compound & system & method & remark & isotropic ¹⁷O hyperfine coupling a [MHz] & axial ¹⁷O hyperfine coupling b (A∥ = a + 2b) [MHz] \\
\hline
monoclinic hafnia & interstitial Ag atom, charge +2, spin 1/2, about Ci symmetry, nucleus: O with 1 Ag at 2.07 Å and 3 Hf at 2.13 to 2.23 Å, 2.07 Å from the atom with the most spin, mean of 2 alike & r2SCAN on HSE06 geometries & in a test radical the isotropic part was over 25% off the all-electron value & -38.2 & -26.4 \\